Simulation summary

Q: What does HSE06 on r²SCAN geometries give for S on Zn's site at the perfect screw dislocation in ZnS (space group F-43m) (Burgers vector 1/2⟨110⟩, line along ⟨110⟩, core structure: shuffle set, in the middle of a six-membered ring, one defect per 15.2 Å of line) (remark: not checked against measurements)?
A: The charge transition level ε(+1/0) in the bulk, relative to the VBM is 0.70 eV, the charge transition level ε(0/-1) in the bulk, relative to the VBM is 1.96 eV and the charge transition level ε(-1/-2) in the bulk, relative to the VBM is 2.26 eV.

Task: estimate the r²SCAN result for interstitial Mg atom at an edge-type threading dislocation (a-type) in hexagonal aluminum nitride (AlN) (space group P63mc) (Burgers vector 1/3⟨11-20⟩, line along [0001], glide plane (1-100), core structure: 4 ring, one defect per 10.0 Å of line) (remark: not checked against measurements).
Answer: charge transition level ε(+2/+1) at the dislocation core, relative to the bulk VBM 1.42 eV, charge transition level ε(+1/0) at the dislocation core, relative to the bulk VBM 1.76 eV, charge transition level ε(0/-1) at the dislocation core, relative to the bulk VBM 2.59 eV, charge transition level ε(+2/0) in the bulk, relative to the VBM 4.13 eV and charge transition level ε(0/-1) in the bulk, relative to the VBM 4.74 eV

Q: What does r²SCAN give for Al-site Fe in the core of the 90° Al-core Shockley partial in cubic aluminum arsenide (AlAs) (space group F-43m) (Burgers vector 1/6⟨112⟩, line along ⟨110⟩, glide plane (111), core structure: glide set, with the double-period reconstruction, one defect per 16.1 Å of line) (remark: not checked against measurements)?
A: The charge transition level ε(0/-1) in the bulk, relative to the VBM is 0.98 eV.

Task: estimate the r²SCAN result for Mo on Si's site at the 30° Shockley partial in Si (space group Fd-3m) (Burgers vector 1/6⟨112⟩, line along ⟨110⟩, glide plane (111), core structure: glide set, with its core atoms paired along the line, one defect per 15.4 Å of line) (remark: not checked against measurements).
Answer: charge transition level ε(+1/0) at the dislocation core, relative to the bulk VBM 0.25 eV and charge transition level ε(0/-1) at the dislocation core, relative to the bulk VBM 0.48 eV

Q: What does r²SCAN give for substitutional Cu on the Ge site at the 90° Shockley partial dislocation in cubic Ge (space group Fd-3m) (Burgers vector 1/6⟨112⟩, line along ⟨110⟩, glide plane (111), core structure: glide set, with the single-period reconstruction, one defect per 16.1 Å of line) (remark: not checked against measurements)?
A: The charge transition level ε(0/-1) in the bulk, relative to the VBM is 0.06 eV and the charge transition level ε(-1/-2) in the bulk, relative to the VBM is 0.25 eV.

Task: estimate the r²SCAN result for substitutional Ni on the Ga site at the As-core 30° Shockley partial in cubic gallium arsenide (GaAs) (space group F-43m) (Burgers vector 1/6⟨112⟩, line along ⟨110⟩, glide plane (111), core structure: glide set, with its core atoms paired along the line, one defect per 16.0 Å of line) (remark: not checked against measurements; includes the potential of a charged line, which depends on the cell).
Answer: charge transition level ε(0/-1) at the dislocation core, relative to the bulk VBM 0.18 eV